GaGeSiO6 (P2, monoclinic) was studied in MACE-MPA-0 (machine-learned potential), where its formation enthalpy equals -1.95 eV per atom.
Y2CdS4 (I-42d, tetragonal) was studied in DFT (PBE), where its formation enthalpy equals -1.63 eV per atom.
CsNdTi2O6 (P4/mmm, tetragonal) was studied in SevenNet-0 (machine-learned potential), where its formation enthalpy equals -2.92 eV per atom.
Within RPBE, Mg5S4Se (I-4m2, tetragonal) is found to have a formation enthalpy of -1.36 eV per atom.
In6P5As (C222, orthorhombic) was studied in DFT (PBEsol), where its formation enthalpy equals -0.20 eV per atom.
TiReS3Se (P3m1) was studied in DFT-LDA (remark: doubtful: it includes the strain energy of another functional's geometry), where its formation enthalpy equals -0.82 eV per atom.
Within r2SCAN meta-GGA, Pb3SnC2 (P-3m1, trigonal) is found to have a formation enthalpy of 0.87 eV per atom.
YNbO4 (Cmmm, orthorhombic) was studied in DFT (PBEsol), where its formation enthalpy equals -3.13 eV per atom.